Calculated properties

gas-phase dissociative electron attachment e⁻ + Te(iPr)2 → Te(iPr) + iPr⁻ / B2GP-PLYP-D3(BJ)//ωB97X-D3(BJ) (remark: not checked against measurements; a structure keeps a stray imaginary mode) / thermochemical reaction threshold ΔE(0 K): 2.38 eV
wurtzite AlN with Zr on 12.5% of the cation sites and compensating vacancies on 4.17% of the cation sites, stress-free, one quasi-random Al40Zr6N48 cell, uniform polarization reversal through the layered hexagonal structure / HSE06 on r2SCAN+rVV10 geometries / calculated band-gap energy (at the transition state): 3.37 eV
surface Al vacancy on Al-terminated Ru2Al3(001) (Os2Al3 structure), most stable bulk-truncated termination / DFT (r2SCAN) (remark: not checked against measurements; uses lower magnetic states in which it wasn't relaxed) / effective formation energy at 300 °C relative to the stoichiometric bulk crystal: 1.88 eV
bare Ru(0001), ordered monolayer of the alcohol C12H26O (R-OH → RO* + ½ H2, R = dodecyl), 4.54 molecules per nm², 2 per cell / rev-vdW-DF2 (remark: not checked against measurements) / monolayer formation energy per molecule from the uncoated substrate and the vapor (negative values favorable): -1.71 eV / areal reaction energy ΔE/A (uncoated surface and gas as reference, ΔE < 0 favorable): -7.8 eV/nm² / Φ_bare: 5.34 eV
manganese-doped ZrO2 in the polar Pca2_1 phase, Mn on 9.38% of cation sites with compensating V_O on 4.69% of O sites, σ = 0, Zr29Mn3O61 SQS (one configuration), homogeneous P reversal through Pbcm, O anions traversing the metal planes / DFT (PBEsol) (remark: not checked against measurements; a more distorted form of the stress-free polar phase is lower) / ferroelectric switching energy barrier: 138.1 meV per formula unit / ΔE between final and initial polarization states, E_final − E_initial, with dopants kept on their original sites: 29.1 meV per formula unit / spontaneous polarization Ps (half the switched charge along c): 71.6 μC/cm²
zirconium dioxide (ZrO2) [Pca21, #29], Mg_Zr center, Δμi = 0 for all elements, relative to the elemental phases / r2SCAN with HSE06 band edges (remark: not checked against measurements) / formation energy with the Fermi level at midgap: 4.25 eV / favored charge state for the Fermi level at the gap center: -2 e
amorphous SiOCN with 11% H (modelled as Si40O40N18C10H14), reaction Si-O + NH3 → Si-NH2 + H-O of one molecule with one Si-O bond, at one 1.63 Å bond picked as typical, with the attacked Si bonded to 1 O, 2 N and 1 C, and the leaving O to 2 Si at an angle of 114° to the bond / transition-state theory on r2SCAN+rVV10 (remark: not checked against measurements; the glass is a bond-switching model; no tunnelling or back reaction) / log10 of the frequency factor in s⁻¹ at 25 °C, zero-point term included: 13.1 / common logarithm of the rate constant in s⁻¹ at T = 400 °C, given a molecule neighboring the bond: -9.3 / log10 of the number of reactions per bond per second at 400 °C when equilibrated with the gas at 1 bar: -11.4 / log10 of the frequency factor in s⁻¹ at 400 °C, zero-point term included: 12.2 / common logarithm of the rate constant in s⁻¹ at T = 900 °C, given a molecule neighboring the bond: -0.5 / log10 of the number of reactions per bond per second at 900 °C when equilibrated with the gas at 1 bar: -4.4
near-interface Ge dangling bond with three Ge back-bonds at Al2O3/Ge(001), 0.7 Å into the Ge from interface 1, the upper (001) face of Ge against Al2O3, total charge +1, reaction: Ge-H → bare Ge + H in a nearby bond / DFT (r2SCAN) (remark: one path at one site in one model; the bonds that change differ from those named; an end point may not be fully relaxed; more than one step, with one saddle converged; not checked against measurements) / reverse activation energy: 0.08 eV
La on Hf's site in a stack of monoclinic HfO2(001) between Ti3AlC(001) electrodes, 5.3 Å from the electrode's outer plane at interface 1, in the monoclinic HfO2, at a site bonded to 7 O, 7.5×10¹³ per cm² / DFT (r2SCAN) (remark: one site in one model) / equilibrium defect charge state at the electrode's Fermi level: -1 e / number of electrons donated to the metal gate by the defect, Bader partitioning: -0.22 / Bader charge of the La atom: 2.14 e / nearest-neighbor distance of the La atom, to O: 2.24 Å
Nb2C [Pnma], r2SCAN structure, axes b < c < a / r2SCAN with spin–orbit coupling + Boltzmann transport with a constant mean free path (remark: not checked against measurements) / transverse Lorentz-force magnetoresistance Δρ/ρ (mean over three axes, B × MFP = 100 T nm): 3.4 % / transverse Lorentz-force magnetoresistance Δρ/ρ (mean over three axes, B × MFP = 1000 T nm): 88 % / three-axis-averaged longitudinal orbital magnetoresistance at Bλ = 100 T·nm: 1.3 % / three-axis-averaged longitudinal orbital magnetoresistance at Bλ = 1000 T·nm: 23 %
non-crystalline SiO2 with 4.1 surface OH groups per square nanometer, tetrakis(dimethylamido)hafnium adsorbed on a full inhibitor layer of benzotriazole (bound by benzotriazole + OH* → C6H4N3* + H2O; 2.1 per nm²), 1.45 nm² supercell, gas pressure 10 Pa / transition-state theory on r2SCAN+rVV10 (remark: not checked against measurements; one patch of a glass that a learned potential made; the slab has a lower form; with estimated vibrations) / log10 of the equilibrium fractional coverage by the intact molecule at 250 °C, ignoring reactions: -7.8
glassy AlOF, ligand transfer F* + Si(CH3)4 → CH3* + SiF(CH3)3, which hands CH3 to a top Al atom (originally bonded to 4 F and 2 O), 1.39 nm² surface cell / ωB97M-V//r2SCAN+rVV10 (remark: not checked against measurements; one site of one small amorphous model; the starting site has a lower form) / initial-state adsorption energy E_ads (negative values indicate binding): -0.62 eV / reaction energy before product desorption, relative to the separated reactants: 0.31 eV
amorphous In-Ga-Zn oxide (In:Ga:Zn = 5:1:6), O atom (bonded to 2 In and 2 Zn; 3.78 Å from the defect) at an O vacancy (charge 0; the missing O was bonded to 1 In and 3 Zn; nearest metals In at 1.5 Å, Zn at 1.5 Å, Zn at 2.4 Å, Zn at 2.9 Å and In at 3.5 Å) / LAK on r2SCAN geometries (remark: such values missed their lab check; a learned potential made the glass; it may ionize in a larger cell) / electric quadrupole coupling constant C_Q of the O-17 nucleus: -3.41 MHz
HfZrO4 [P-1], W on Zr's site, an ordered alloy / DFT (r2SCAN) (remark: the spin is unsure) / local magnetic moment on the W atom in charge state -1, within its PAW sphere: 0.97 μB
Pca2_1 ZrO2:(Y,Si) with 12.5% Y and 6.25% Si on the cation sublattice and 3.12% charge-compensating V_O on the O sublattice, σ = 0, Zr26Y4Si2O62 SQS (one configuration), homogeneous P reversal through Pbcm, O anions traversing the metal planes / DFT-LDA (remark: the same calculation in r2SCAN+rVV10 missed its lab check; real films switch at far lower fields) / intrinsic coercive field from the maximum slope of the switching path, forward: 18.6 MV/cm / intrinsic coercive field from max. dE/dP along the path, backward switching: 22.8 MV/cm
osmium (Os) [P63/mmc, #194], glide on (0001) with slip vector 1/3[1-100], compressed by 3% perpendicular to the plane, with the work term for that constant stress included / LDA on r2SCAN geometries (remark: not checked against measurements) / γus (normal relaxation only): 1708 mJ/m² / generalized stacking fault energy (GSFE) at the end of the slip path, relaxed only normal to the fault plane: 1013 mJ/m²
indium gallium zinc oxide (ZnInGaO4) [R3m, #160], Fe_Ga center, ordered structure, charge state +1, 4 unpaired electrons, free-carrier scattering neglected, defect concentration 1 × 10²⁰ cm⁻³ / HSE06 (partly with r2SCAN force constants) + T-matrix and Boltzmann transport (remark: the same calculation in r2SCAN missed its lab check on dopants that give free carriers; the defect's scattering is probably a little low; leaves out scattering by the defect's spin or reorientation; the change in the bonds probably reaches beyond the atoms calculated; the real, disordered material conducts heat much less well) / mode-averaged phonon-defect scattering rate at ν = 0.5 THz: 0.0038 ns⁻¹ / mode-averaged phonon-defect scattering rate at ν = 1 THz: 0.047 ns⁻¹ / mode-averaged phonon-defect scattering rate at ν = 1.5 THz: 0.20 ns⁻¹ / mode-averaged phonon-defect scattering rate at ν = 2 THz: 0.65 ns⁻¹ / mode-averaged phonon-defect scattering rate at ν = 3 THz: 23 ns⁻¹ / mode-averaged phonon-defect scattering rate at ν = 4 THz: 18 ns⁻¹
hydrogen-terminated silicon (111) with one Si-H bond per top-layer atom, etch step (*Si)Si(OH)3 + H2O(g) + NH3(g) → *SiH + NH3(g) + Si(OH)4(g) (H2O breaking the last Si-Si back bond, with NH3 as the proton's relay; once the site has reacted with 2 H2O), 1.15 nm² surface cell / r2SCAN+rVV10 (remark: may include the relief of strain in an etched pit) / Δμ per cell along the outward normal (final minus initial surface, any gaseous product removed): -0.15 e Å
3C-SiC [F-43m], Li on C's site, charge +3, Li relaxed off the site, like an interstitial beside a vacancy, no free-carrier scattering, 1e20 defects/cm³ / PBEsol (partly with r2SCAN force constants) + T-matrix and Boltzmann transport (remark: the same calculation in r2SCAN missed its lab check on dopants that give free carriers; from a small supercell, whose images affect the defect strongly) / average phonon-defect scattering rate at 2 THz due to the mass difference only: 0.0024 ns⁻¹ / average phonon-defect scattering rate at 3 THz due to the mass difference only: 0.012 ns⁻¹ / average phonon-defect scattering rate at 4 THz due to the mass difference only: 0.041 ns⁻¹ / average phonon-defect scattering rate at 6 THz due to the mass difference only: 0.23 ns⁻¹ / average phonon-defect scattering rate at 8 THz due to the mass difference only: 0.99 ns⁻¹ / average phonon-defect scattering rate at 12 THz due to the mass difference only: 1.2 ns⁻¹
the gas-phase dissociative ionization e⁻ + RuH(PF3)2 → Ru(PF3)2⁺ + H + 2 e⁻ / PBE0-D3(BJ)//ωB97X-D3(BJ) (remark: not checked against measurements) / thermochemical reaction threshold ΔE(0 K): 9.88 eV
reaction AlH2(Cp)* → AlH(Cp)* + H* on Al-terminated Al3Ti(110) / r2SCAN+rVV10//rev-vdW-DF2 (remark: the same calculation in rev-vdW-DF2 missed its lab check) / forward barrier Ea,fwd, referenced to the adsorbed reactant: 0.53 eV / Ea,app (from the gas-phase reactant): -1.92 eV
gaseous Sn(tBu)⁻, triplet, anion of: (tert-butyl)tin / ωB97M-V//ωB97X-D3(BJ) (remark: the singlet is spin-contaminated, so the true gap is probably about twice this) / Eel(S = 0) − Eel(S = 1): 0.17 eV
surface reaction RhI3* → RhI2* + I* on the Si-terminated MnP-type RhSi(011) surface (axes b < a < c) / rev-vdW-DF2 (remark: this method missed its lab check) / forward barrier Ea,fwd, referenced to the adsorbed reactant: 0.16 eV / Ea,app (from the gas-phase reactant): -4.99 eV
outward diffusion of N at the Al-terminated γ-TiAl(110) surface, indices of the four-atom cell, 1.5 N atoms/nm², from its most stable site up to 2.15 Å deep to that on the surface / rev-vdW-DF2 (remark: not checked against measurements) / rate prefactor ν at 300 °C: 7.6e+12 s⁻¹
O-vacancy defect near the interface of an amorphous Al2O3 film on amorphous InGa3Zn2O8, 1.1 Å into the amorphous InGa3Zn2O8 from interface 1, total charge +2, reaction: H in the O vacancy + H on a nearby anion → the vacancy + H2 / HISS + transition-state theory with a kT/h prefactor (remark: one path at one site in one model; the reactants have a lower arrangement; not checked against measurements) / common logarithm of the forward rate coefficient in s⁻¹, with zero-point correction, at 125 °C: -1.5 / common logarithm of the forward rate coefficient in s⁻¹, with zero-point correction, at 400 °C: 4.6
GaN in the NaCl (B1) structure containing 8.33% zinc and 4.17% tantalum on the metal sites, unstressed, disorder represented by a single Ga42Zn4Ta2N48 quasirandom cell / r2SCAN+rVV10 (remark: not checked against measurements) / a-axis lattice constant: 4.235 Å
clean (111) surface of copper, reaction ethanedithiol → HS* + C2H4* + HS* (in which further bonds part too; ethanedithiol = 1,2-ethanedithiol), 0.88 nm² supercell / optB88-vdW//r2SCAN+rVV10 (remark: not checked against measurements; other bonds change too) / reaction energy with the products still adsorbed, referenced to the separated reactants: -1.86 eV
slab model of the monoclinic HfO2 (010) surface (P21/c, free-standing, 6 cation layers), H2O coverage of 3 per 26 Å² on each side / r2SCAN+rVV10 (remark: not checked against measurements; some molecules are loosely bound and turn easily; sensitive to the arrangement of H; the k-mesh can miss a band edge) / electron affinity (EA) based on the bulk conduction band edge, averaged over the top and bottom surfaces: 1.15 eV
amorphous indium gallium oxide with an atomic In:Ga ratio of 1:5, O atom (bonded to 3 Ga; 3.49 Å from the defect) at interstitial H (charge -1; as a hydroxyl; nearest metals Ga at 2.5 Å, In at 2.6 Å, Ga at 2.7 Å, Ga at 3.0 Å and Ga at 3.1 Å) / LAK on r2SCAN geometries (remark: such values missed their lab check; a learned potential made the glass; metals trap two of the electrons, and in HSE06 such forms are almost never as stable as charge +1) / electric quadrupole coupling constant C_Q of the O-17 nucleus: -4.81 MHz
tungsten carbide (WC) [P-6m2, #187], freestanding 0.44 nm thick membrane with (11-20) surface orientation, made, 3 monolayers / RPBE on rescaled r2SCAN geometries (remark: functionals differ widely on its moments) / highest atom-resolved magnetic moment: 0.08 μB / lowest site magnetic moment (largest moment taken as positive): -0.01 μB / Σμ_i over all atoms in the 6-atom cell: 0.16 μB
one Sn atom on free-standing pristine monolayer 1H-NbS2, where it lands / rev-vdW-DF2 / net Bader charge of Sn: 1.02 e / local magnetic moment on the Sn atom from Hirshfeld partitioning: 0.00 μB / spin moment of the whole cell (N↑ − N↓): 0 μB / minimum Sn–S distance: 2.61 Å / minimum Sn–Nb distance: 3.29 Å
gaseous AsMe2 / PBE0-D3(BJ) / distance from the central As to the ligand C atom: 1.963 Å / IAO charge on the central As: 0.34 e / Q_Bader of the central As: 0.58 e